DFT results

GaPt2 [Fm-3m, no. 225] by PBE -> crystal density 15.07 g/cm^3, formation energy with respect to competing phases 47 meV atom⁻¹, cohesion energy 5.05 eV atom⁻¹, DOS(EF) 0.36 per eV per atom
Al with 0.09% Y, 120 nm grains and Σ5(310) boundaries by PBE saddle and defect formation energies -> activation energy for self-diffusion in the solute-decorated grain boundary 1.05 eV
protonated Mg-containing AlAsO4 with the ATO topology by our DFT code (PBE-D3) -> magnitude of the NH3 adsorption energy 114 kJ mol⁻¹, magnitude of the PH3 adsorption energy 50.1 kJ mol⁻¹, ρ_calc 2.62 g/cm^3, limiting pore aperture 4.1 angstrom
zinc nitride fluoride [Pna2_1, no. 33] by r2SCAN -> E_f -0.99 eV atom⁻¹
Th2NiC2 [I4/mmm] by r2SCAN -> volume per atom 17.5 A^3/atom
La3N4Th [Pm-3m, no. 221] by PBE -> E_f -1.36 eV atom⁻¹
AlN/GaN heterostructure at −2% strain (TiC gate, 13 ML barrier, In in layer 2 of the channel) by our DFT code (PBE) (remark: planes in order from the GaN) -> ns 16.0 10¹²/cm², average barrier height 2.37 eV, min. buckling of a nitride atomic layer 0.61 angstrom, electron gas depth 3.81 angstrom, subband level spacing ΔE_sub 0.997 eV
GaSb–AlSb alloy (40% AlSb) doped with Ge to 10^18.6 cm⁻³, grown at 450 °C, anion share 0 and a hydrogen partial pressure of 10^−3 bar, with a post-growth anneal at 350 °C by VASP (PBEsol with hybrid band edges) -> log₁₀ of the hole density in cm⁻³ 18.60, acceptor ionization energy EA 0.0187 eV, compensating charge density (log10 of the value in cm⁻³) 15.58, supersaturation of the dopant -0.285 eV
SnSe2 [P-3c1] by r2SCAN+rVV10 -> crystal density 5.50 g/cm^3, formation energy with respect to competing phases 16 meV atom⁻¹, cohesion energy 3.36 eV atom⁻¹ [experiment: SnSe2 (P-3m1): cohesive energy = 3.03 eV per atom (heats of formation); SnSe2 (trigonal, P-3m1): density = 6.01 g/cm³]
CdS/GaAs (anion first, Ga–Te pairs, ε = +2.5% in GaAs) by PBEsol -> strain magnitude in the barrier 0.386 %
MgO3W [P-1, no. 2], (111) slab by r2SCAN -> ionization potential 2.19 eV
Ag3AsS3 [R3c] by derived from a search for surface states (r2SCAN+rVV10) -> surface-to-bulk band gap ratio (semilocal DFT) 0.0 %
La2GeI2 [R-3m] by optB86b-vdW -> energy barrier for interlayer sliding 1.37 meV/Å²
10^20 cm⁻³ Ga-doped Si–40 at.% Ge grown at a temperature of 475 °C by VASP (PBEsol with hybrid band edges) -> log₁₀ of the hole density in cm⁻³ 20.00, compensating charge density (log10 of the value in cm⁻³) 15.53, supersaturation of the dopant 0.321 eV
Al2O7Rh2Zn [R3m, no. 160], (11-20) slab by r2SCAN -> E_surf 2.03 J/m2
InAs–GaAs alloy (47% GaAs) doped with Be to 10^16.1 cm⁻³, grown at 500 °C, anion share 0.2 and a hydrogen partial pressure of 10^−1 bar, with a post-growth anneal at 400 °C by VASP (PBEsol with hybrid band edges) -> log₁₀ of the hole density in cm⁻³ 16.10, acceptor ionization energy EA 0.0173 eV, log10 of the solid solubility limit in atoms/cm³ 18.39, supersaturation of the dopant -0.592 eV
LuInO3 [R-3] by PBEsol -> volume per atom 13.1 A^3/atom
Bi2O8ReSc [P-1, no. 2] by r2SCAN -> volume per atom 15.1 A^3/atom
SrScSb [I4/mmm] by r2SCAN+rVV10 -> volume per atom 30.0 A^3/atom
Li3NbSe4 [P-43m] by HSE06 -> calculated Eg 3.08 eV
tantalum oxydichloride [C2/m, no. 12] by r2SCAN+rVV10 -> E_f -2.16 eV atom⁻¹ [experiment: TaOCl2 (phase not stated): formation enthalpy = -188 kcal/mol (298 K)]
Hf3Ta [Fm-3m] by r2SCAN -> E_f 0.20 eV atom⁻¹
As2H36Mg15Os6 [Imm2, no. 44] by r2SCAN -> volume per atom 9.6 A^3/atom
Si: silicon with 4 Si added, in charge state +2, structure a3770e by our DFT code (PBEsol) -> energy relative to the starting structure 1.94 eV
LiPt [P6_3/mmc, no. 194] by PBE -> E_f -0.62 eV atom⁻¹
In2O3: In2O3 with 3 O removed, in charge state +2, structure 693f3b by our DFT code (PBEsol) -> energy relative to the starting structure -0.27 eV
F3HgNa [R3c, no. 161] by r2SCAN -> magnetic moment per atom 0.00 μB/atom
strained W (glide −1%, normal +1%) by VASP (PBE) with frozen cores -> unstable stacking energy γus 2.08 J/m2, C′ 156 GPa, Peierls-Nabarro (P-N) stress τPN 1.14 GPa
BiNbRu [F-43m, no. 216], (110) slab by r2SCAN+rVV10 -> E_surf 1.91 J/m2
Al2LaO6Y [P2_1/c, no. 14] by r2SCAN -> E_f -3.61 eV atom⁻¹
Ba2OTe [P4/nmm, no. 129] by r2SCAN+rVV10 -> crystal density 5.48 g/cm^3, formation energy with respect to competing phases -47 meV atom⁻¹, cohesion energy 4.97 eV atom⁻¹
Ba4Ge4H [Pmm2, no. 25] by r2SCAN+rVV10 -> E_f -0.70 eV atom⁻¹